DFT results

formula  symmetry  method  net spin moment [μB per atom]
BrSb₂Se  #166  r2SCAN+rVV10  0.00
potassium thioantimonite  #198  r2SCAN+rVV10  0.00